Simulation summary

HISS gives the nickel tungsten boride NiW3B4 (space group Cm, monoclinic) a V/N of 9.8 Å³ per atom. HSE06 gives CdSnSeTe (space group Pm, monoclinic) (on the lattice of SnGeSeTe) (remark: without LO-TO splitting) a maximum zone-center phonon frequency (no LO-TO splitting) of 146 1/cm. HSE06+D3(BJ) predicts that Sc3AsS2Se4 (space group Cm, monoclinic) (+2.25% uniaxial strain along [010], other dimensions held) has a lowest optical phonon frequency at Γ (imaginary shown as negative) of 67.45 1/cm. PET-MAD-S 1.6 (machine-learned potential) predicts that Y3LiAl2 intermetallic (space group P4/mmm, tetragonal) has a bulk modulus B0 of 43 GPa. r2SCAN predicts that FePtCoNi5 intermetallic (space group P4/mmm, tetragonal) (remark: without LO-TO splitting) has a maximum zone-center phonon frequency (no LO-TO splitting) of 279 1/cm. r2SCAN gives Hg2Zn3Se4Te (space group R3m) (+1% biaxial strain in the (0001) plane) (remark: without LO-TO splitting) a maximum zone-center phonon frequency (no LO-TO splitting) of 227 1/cm. rev-vdW-DF2 gives CaAlGa3O7 (space group P1) (+2% uniaxial strain along [010], other dimensions held) a computed lowest direct bandgap of 2.804 eV. r2SCAN predicts that ScIn5N6 (space group P-4m2) has a hole conductivity effective mass (directional harmonic mean) of 0.527 m₀. PBEsol predicts that Al2S2Se (space group I4_1md, tetragonal) has a Debye temperature (elastic) of 306.0 K. optB88-vdW predicts that Sn3Ge8Si (space group P3m1, trigonal) has an E_f of 0.09 eV/atom. r2SCAN gives the ruthenium palladium nickel germanide RuPd2NiGe2 (space group P-4m2, tetragonal) (+1.5% uniaxial strain along [001]) a lowest optical phonon frequency at Γ (imaginary shown as negative) of 74.98 1/cm. r2SCAN predicts that Ge2Si2C (space group R3m, rhombohedral) (-1.2% biaxial strain in the (0001) plane) has a V/N of 16.6 Å³ per atom. r²SCAN+rVV10 gives SnGeSSe (space group R3m, rhombohedral) a CBM effective mass of 0.29 m₀. PBEsol predicts that ZnMg3Ge2O8 (space group R-3m, rhombohedral) has a n_avg (long-wavelength limit, mean over directions) of 1.935 and an extraordinary minus ordinary refractive index of -0.042. PBEsol gives CdRb2Cl2Br2 (space group I4/mmm, tetragonal) a Voigt–Reuss–Hill shear modulus of 7.74 GPa, a polycrystalline Young's modulus (Hill) of 20.54 GPa, an elastic stiffness constant C11 of 39.85 GPa, an elastic stiffness constant C12 of 9.30 GPa and an elastic stiffness constant C13 of 11.19 GPa. DD-RSH-CAM gives NaRbTeBr6 (space group P312, trigonal) a computed lowest direct bandgap of 4.548 eV. r²SCAN+D3(BJ) predicts that VCu2Te2S2 (space group Cmm2, orthorhombic) has a computed Eg of 0.00 eV. r2SCAN predicts that the scandium aluminum nitride ScAl2N3 (space group I-4m2, tetragonal) (-2.25% uniaxial strain along [100], other dimensions held) has an E_strain of 6.963 meV per atom and an axial stress under uniaxial loading (tensile positive) of -8.296 GPa. PET-MAD-S 1.6 (machine-learned potential) gives the gallium tantalum oxide GaTaO4 (space group Cmmm, orthorhombic) a lowest optical phonon frequency at Γ (imaginary shown as negative) of 68.54 1/cm. PBEsol gives Li4SrN2 (space group I41/amd) (remark: without LO-TO splitting) a maximum zone-center phonon frequency (no LO-TO splitting) of 735 1/cm. r2SCAN predicts that NiCu2Sn2 (space group P-6m2) (+3.6% shear strain between [1-100] and [0001]) (remark: without LO-TO splitting) has a maximum zone-center phonon frequency (no LO-TO splitting) of 245 1/cm. r2SCAN predicts that SnSi3Ge3C (space group Cm, monoclinic) has a ρ_calc of 4.588 g/cc, a mean nearest-neighbour distance of 2.230 angstrom, a cell length a of 12.56 angstrom, a unit-cell edge length b of 3.762 angstrom, a unit cell dimension c of 6.730 angstrom and a β angle of the conventional unit cell of 99.75 °. rVV10 gives Sb4Se3 (space group Pnma, orthorhombic) a CBM effective mass of 0.28 m₀. r2SCAN gives the tantalum ruthenium silicide TaRu5Si4 (space group P4/mmm, tetragonal) (+1.5% biaxial strain in the (110) plane, other dimensions held) a density of states N(E) averaged over approximately EF ± 0.2 eV of 0.364 states/eV per atom and an average of the two in-plane principal stresses (tension taken as positive) of 8.361 GPa.